According to r²SCAN+rVV10, one CO molecule in amorphous Si36N22C28H54 (SiCN:H, [H] = 39 at.%) (at one cell's bottleneck, in a ring of 12 Si, 5 C and 7 N atoms, centred 1.38 Å from the nearest atom of the undisturbed glass, closest contact C to H 2.02 Å, at the transition state) (remark: the glass is a bond-switching model; for the intact gas, which may also react with the glass) has a q_Bader(molecule) of -0.05 e, a molecular bond length d of 1.139 Å, a maximum atomic displacement of the glass of 1.18 Å and a glass deformation energy E_def of 0.69 eV.

At the r²SCAN+rVV10 level, one CO2 molecule in a-SiO2 with a low mass density (at one cell's lowest site, centred 3.04 Å from the nearest atom of the undisturbed glass, closest contact O to O 2.95 Å, at rest) (remark: the glass is a bond-switching model) shows a q_Bader(molecule) of -0.01 e, a max. bond length (molecule) of 1.171 Å, a maximum atomic displacement of the glass of 0.13 Å and a glass deformation energy E_def of 0.01 eV.

At the r²SCAN+rVV10 level, one H2O molecule in H-free a-SiO_xC_y with 9 at.% C (cell composition Si42C10O64) (at one cell's lowest site, centred 2.67 Å from the nearest atom of the undisturbed glass, closest contact H to O 1.94 Å, at rest) (remark: the glass is a bond-switching model; for the intact gas, which may also react with the glass) shows a q_Bader(molecule) of 0.00 e, a max. bond length (molecule) of 0.972 Å, a maximum atomic displacement of the glass of 0.17 Å and a glass deformation energy E_def of 0.11 eV.

According to r²SCAN+rVV10, one Cl2 molecule in porous OSG low-k dielectric (SiCOH) with Si:CH3 = 3:2 (represented by Si27C18O45H54) (at one cell's lowest site, centred 3.2 Å from the nearest atom of the undisturbed glass, closest contact Cl to H 2.79 Å, at rest) (remark: the glass is a bond-switching model; for the intact gas, which may also react with the glass) has a q_Bader(molecule) of -0.01 e, a molecular bond length d of 1.985 Å, a maximum atomic displacement of the glass of 0.20 Å and a glass deformation energy E_def of 0.01 eV.

At the r²SCAN+rVV10 level, one N2 molecule in organosilicate glass (SiCOH) with 25% of its bridges as Si-CH2-Si (Si32C16O48H32 model) (at one cell's lowest site, centred 2.76 Å from the nearest atom of the undisturbed glass, closest contact N to H 2.59 Å, at rest) (remark: the glass is a bond-switching model) shows a q_Bader(molecule) of -0.01 e, a molecular bond length d of 1.112 Å, a maximum atomic displacement of the glass of 0.13 Å and a glass deformation energy E_def of 0.00 eV.

According to r²SCAN+rVV10, one CO molecule in amorphous SiBCN (hydrogen content 8 at.%, cell composition Si28B24N54C8H10) (at one cell's lowest site, centred 3.14 Å from the nearest atom of the undisturbed glass, closest contact O to H 2.79 Å, at rest) (remark: the glass is a bond-switching model; for the intact gas, which may also react with the glass) has a q_Bader(molecule) of -0.04 e, a molecular bond length d of 1.139 Å, a maximum atomic displacement of the glass of 0.07 Å and a glass deformation energy E_def of 0.00 eV.

According to r²SCAN+rVV10, one H2 molecule in Si3N4 in the amorphous state (at one cell's bottleneck, in a ring of 4 Si and 4 N atoms, centred 1.8 Å from the nearest atom of the undisturbed glass, closest contact H to Si 1.87 Å, at the transition state) (remark: a learned potential made the glass; for the intact gas, which may also react with the glass) has a q_Bader(molecule) of -0.10 e, a molecular bond length d of 0.746 Å, a maximum atomic displacement of the glass of 0.28 Å and a glass deformation energy E_def of 0.59 eV.

At the r²SCAN+rVV10 level, one triplet O2 molecule in OSG (SiCOH) with one methyl group per three Si atoms (modeled as Si30C10O55H30) (at one cell's bottleneck, in a ring of 11 Si and 11 O atoms, centred 1.31 Å from the nearest atom of the undisturbed glass, closest contact O to H 2.35 Å, at the transition state) (remark: the glass is a bond-switching model; the search can miss sites where the gas takes an electron or reacts) shows a q_Bader(molecule) of -0.03 e, a molecular spin population as a fraction of that of the isolated molecule of 0.99, a molecular bond length d of 1.223 Å, a maximum atomic displacement of the glass of 1.38 Å and a glass deformation energy E_def of 0.36 eV.